When orthorhombic Cu2O3 (Fdd2) (at 600 K) is calculated with r²SCAN, the median group velocity of heat-carrying phonons along the direction of highest thermal conductivity is 2.5 km s⁻¹ and the τ_median of heat carriers along the axis of largest κ is 8.2 ps.
We ran r²SCAN on BiGaO3 (R3c) (remark: signs depend on the cell's orientation) and found that its NLO coefficient d31 is -7.55 pm/V, its NLO coefficient d22 is -3.57 pm/V and its NLO coefficient d33 is -3.26 pm/V.
We ran HSE06 + SOC on p-type conduction in monoclinic ordered CaHf0.5Zr0.5N2 (P2/m) and found that its maximum power factor per unit relaxation time (PF/τ) at 300 K is 5.8 ×10¹⁰ W/(m K² s), its maximum power factor per unit relaxation time (PF/τ) at 600 K is 17 ×10¹⁰ W/(m K² s) and its maximum power factor per unit relaxation time (PF/τ) at 900 K is 40 ×10¹⁰ W/(m K² s).
We ran HSE06 + SOC on tetragonal Pb3SnTe4 (P4/mmm) and found that its σ/τ (undoped, 300 K) is 0.63 ×10¹⁸ per Ω m s, its σ/τ (undoped, 600 K) is 2.3 ×10¹⁸ per Ω m s and its σ/τ (undoped, 900 K) is 5.1 ×10¹⁸ per Ω m s.
When orthorhombic RbPO2F2 (Pnma) is calculated with r²SCAN (remark: without LO-TO splitting), the highest Γ-point phonon frequency is 1322 cm⁻¹.
When p-type conduction in orthorhombic Li2CdSiO4 (Pmn2_1) is calculated with r²SCAN + SOC, the Seebeck coefficient (1e+18 cm⁻³ doping, 600 K) is 815 μV/K, the Seebeck coefficient (1e+19 cm⁻³ doping, 600 K) is 617 μV/K, the Seebeck coefficient (1e+20 cm⁻³ doping, 600 K) is 419 μV/K and the Seebeck coefficient (1e+21 cm⁻³ doping, 600 K) is 224 μV/K.
We ran r²SCAN on monoclinic Mg2C3 (C2/m) and found that its per cent change in a-axis length for a unit-cell volume change of 1 per cent is 0.27, its percentage b-axis strain at 1% volumetric strain is 0.38 and its Δc/c0 in percent at a ΔV/V0 of 1% is 0.40.
We ran r²SCAN on monoclinic Sr3WO6 (P2_1/c) (at 300 K) and found that its Λ_median of heat-carrying phonons is 11 nm, its median group velocity vg of the heat carriers is 2.6 km s⁻¹ and its median lifetime of heat-carrying phonons is 3.7 ps.